| crystal | symmetry | system | functional | result | experiment |
|---|---|---|---|---|---|
| ordered W₀.₅Mo₀.₅O₃ | P4mm, no. 99 | - | PBEsol | unit-cell parameter a 5.304 Å; unit-cell parameter c 3.964 Å; volumetric mass density 5.596 g/cc; avg. NN distance rNN 1.817 Å | - |
| TiPtNi₂Si₈ | Cmmm, no. 65 | - | PBEsol | unit-cell parameter a 7.296 Å; unit-cell parameter b 12.83 Å; unit-cell parameter c 3.717 Å; volumetric mass density 5.583 g/cc; avg. NN distance rNN 2.368 Å | - |
| Na₆MnO₅ | I4mm, no. 107 | - | PBE+U | unit-cell parameter a 7.509 Å; unit-cell parameter c 5.417 Å | - |
| WMoSTe3 | P3m1 | +2% biaxial strain in the (0001) plane | rev-vdW-DF2 | unit-cell parameter a 3.510 Å; unit-cell parameter c 13.48 Å; volumetric mass density 8.019 g/cc; avg. NN distance rNN 2.650 Å; minimum distance from Mo to its nearest neighbors 2.479 Å; d_max from Mo to its first coordination shell 2.746 Å | - |
| WVS₃Se | P3m1, no. 156 | +1.6% (0001) biaxial strain | PBE+D3(BJ) | unit-cell parameter a 3.228 Å; unit-cell parameter c 12.03 Å; volumetric mass density 6.268 g/cc; avg. NN distance rNN 2.405 Å; minimum distance from W to its nearest neighbors 2.422 Å; d_max from W to its first coordination shell 2.423 Å | - |
| V₄Zn₅ | I4/mmm, no. 139 | - | PBEsol | unit-cell parameter a 8.732 Å; unit-cell parameter c 3.162 Å; volumetric mass density 7.310 g/cc; avg. NN distance rNN 2.535 Å; minimum distance from V to its nearest neighbors 2.509 Å; d_max from V to its first coordination shell 3.162 Å | a = 8.91, c = 3.22 Å |
| Fe₁₀Bi₄As | R3̄m, no. 166 | - | PBE | unit-cell parameter a 3.732 Å; unit-cell parameter c 67.53 Å | - |
| WTa₃O₈ | Pmmm, no. 47 | -1.6% uniaxial strain parallel to [100] | PBE | unit-cell parameter a 2.800 Å; unit-cell parameter b 7.093 Å; unit-cell parameter c 7.107 Å; volumetric mass density 10.05 g/cc; avg. NN distance rNN 2.021 Å; minimum distance from Ta to its nearest neighbors 2.017 Å | - |